Calculated properties

Formula; Symmetry; Functional; Result
GaCu3Sr; Imma; DFT-r2SCAN; formation energy from the elements -0.15 eV/atom
C16H18OS; P-1; r²SCAN+rVV10 shifted to the HSE06 gap; "photon energy at which the direct absorption coefficient reaches 1 μm⁻¹ 4.87 eV; calculated blueshift of the absorption onset from the bandgap 0.05 eV; photon energy at which the direct absorption coefficient reaches 10 μm⁻¹ 5.35 eV; optical absorption coefficient for vertical transitions at a wavelength of 589 nm 0.00 per μm; limiting efficiency of a 0.5-micrometre-thick solar cell based on the direct absorption spectrum 0.0 %"
ErTbCl6; C2; r²SCAN+rVV10; volume 29.6 Å3/atom
Ti8C3N; P6_3mc; DFT-r2SCAN; "Ti-3d N(E_F) per eV per Ti atom 0.79; C-2p N(E_F) per eV per C atom 0.050; N-2p N(E_F) per eV per N atom 0.049"
antimony thiophosphate; C222_1; r²SCAN+rVV10; "P–S nearest-neighbor distance 2.01 Å; Sb–S nearest-neighbor distance 2.54 Å"
GaIn2Mg9; P4/mmm; DFT-r2SCAN; "optical dielectric constant (real part, 633 nm) -29; imaginary part of the dielectric constant at a wavelength of 633 nm 17"
TiNb2Ir3; Cmmm; DFT-r2SCAN; calculated band gap 0.00 eV
TiYP; P4/nmm; DFT-r2SCAN; "optical dielectric constant (real part, 633 nm) 2.5; imaginary part of the dielectric constant at a wavelength of 633 nm 13"
ScNi3; Pm-3m; DFT-r2SCAN; "scandium 3d occupation number per atom 2.1; centroid of the occupied Sc 3d PDOS (E_F = 0) -2.56 eV; nickel 3d occupation number per atom 8.9; centroid of the occupied Ni 3d PDOS (E_F = 0) -1.91 eV"
Co2Si3P; P-4m2; DFT-r2SCAN; incompressibility 178 GPa
HgSnBi2; I-42d; r²SCAN+rVV10; mass density 8.11 g cm⁻³
Ga6IrLa; P4/mmm; DFT-r2SCAN; "optical dielectric constant (real part, 633 nm) -2.6; imaginary part of the dielectric constant at a wavelength of 633 nm 20"
MgLa3N; Cmmm; r²SCAN+rVV10; ρλ figure of merit along the worst transport axis 28.1 ×10⁻¹⁶ Ω m²
WTmC2; Pnma; DFT-r2SCAN; "Tm-5d N(E_F) per eV per Tm atom 0.26; W-5d N(E_F) per eV per W atom 0.48; C-2p N(E_F) per eV per C atom 0.16"
Co4Fe3Ge; P4/mmm; DFT-r2SCAN; "imaginary part of the dielectric constant due to interband transitions at 0.5 eV 30; imaginary part of the dielectric constant due to interband transitions at 0.75 eV 17; imaginary part of the dielectric constant due to interband transitions at 1 eV 14; imaginary part of the dielectric constant due to interband transitions at 1.25 eV 23; imaginary part of the dielectric constant due to interband transitions at 1.5 eV 21; imaginary part of the dielectric constant due to interband transitions at 2 eV 26"
Bi3NiSr; Pmn2_1; r²SCAN+rVV10; "Sr-4d N(E_F) per eV per Sr atom 0.22; Ni-3d N(E_F) per eV per Ni atom 0.58; Bi-6s N(E_F) per eV per Bi atom 0.050; Bi-6p N(E_F) per eV per Bi atom 0.49"
zirconia; Pnma; DFT-r2SCAN; Zr–O nearest-neighbor distance 2.07 Å
barium manganese arsenide; I4/mmm; DFT-r2SCAN; electron effective mass m* 0.38 m_e
VCrFrF6; Imma; r²SCAN+U; "V-site V_zz -2.75 ×10²¹ V/m²; asymmetry parameter of the electric field gradient at V 0.57; magnitude of the V quadrupole coupling constant 3.45 MHz; V NQR frequency ν_NQR (highest line) 0.715 MHz"
Zn3PtLa; Cmcm; DFT-r2SCAN; ρλ figure of merit along the worst transport axis 41.8 ×10⁻¹⁶ Ω m²
RbPdScCl6; P312; DFT-HSE06; calculated band gap 2.65 eV
NH4OCN; P4/nmm; r²SCAN+rVV10; "∂E_g/∂p 80.6 meV/GPa; calculated band gap volume deformation potential -1.95 eV; calculated rate of change of the minimum vertical gap with the natural logarithm of volume -2.92 eV; bulk modulus 24.2 GPa"
NiSi3P4; I-42m; r²SCAN shifted to the HSE06 gap; "long-wavelength index of refraction 3.81; ε_inf 14.5; index of refraction at 589 nm 4.63; double refraction at long wavelengths 0.108; birefringence (λ = 589 nm) 0.349; photon energy at which the direct absorption coefficient reaches 1 μm⁻¹ 1.29 eV"
Pd3(AsO4)2; P-1; DFT-r2SCAN; "average volume of palladium atoms by Bader partitioning 18.4 Å³; average volume of arsenic atoms by Bader partitioning 8.2 Å³; average volume of oxygen atoms by Bader partitioning 14.2 Å³"